optB88-vdW run on ZrSnPt3Se10 (P3m1) finished: near-Fermi-level density of states (DOS, window half-width ≈ 0.4 eV) = 0.177 states/eV per atom
rVV10 run on ikunolite (Bi4S3) (R-3m), neutral Bi interstitial, 28-atom cell finished: near-Fermi-level density of states (DOS, window half-width ≈ 0.4 eV) = 0.248 states/eV per atom
mBEEF run on NbRuAl2 (P4/mmm), Cd_Al, 5% Cd finished: near-Fermi-level density of states (DOS, window half-width ≈ 0.4 eV) = 0.562 states/eV per atom
rev-vdW-DF2 run on 1T-silicon ditelluride (P-3m1), Na_Si, 1 in 9 finished: near-Fermi-level density of states (DOS, window half-width ≈ 0.4 eV) = 0.538 states/eV per atom